Simulation summary

monoclinic Sc2AlGaN4 in C2/m by HISS -> computed band gap 2.94 eV